Computed values

- Mo(110) (clean surface), bis(cyclopentadienyl)dihydridomolybdenum adsorbed on a full inhibitor layer of bis(dimethylamino)dimethylsilane (bound by SiMe2(NMe2)2 → SiC6H17N2* + ½ H2; 2.0 per nm²), in-plane cell area 1.54 nm²: rev-vdW-DF2//r2SCAN+rVV10 (remark: not checked against measurements) molecular adsorption energy, E(surface + molecule) − E(surface) − E(molecule) -0.62 eV